α-Al2O3 [R-3c], Fe-on-Al substitution, charge -2, spin 3/2, about C3 symmetry, nucleus: O with 3 Al at 1.78 to 1.89 Å and 1 Fe at 2.29 Å, 2.29 Å from the atom with the most spin, mean of 3 alike by DD-PBE0 on HSE06 geometries → isotropic ¹⁷O hyperfine coupling a -11.3 MHz, axial ¹⁷O hyperfine coupling b (A∥ = a + 2b) -1.77 MHz, quadrupole coupling eQVzz/h of ¹⁷O 2.82 MHz, net spin on the atom (in its Voronoi cell) 0.028 electrons